AlH(CH3)2 adsorbed on Al/Sc-terminated Al3Sc(111) precovered with 2.5 acac per nm², 2.03 nm² cell, acac: acetylacetonate by RPBE//rev-vdW-DF2 (remark: the same calculation in rev-vdW-DF2 missed its lab check on clean surfaces) → E_ads (negative if bound) -0.65 eV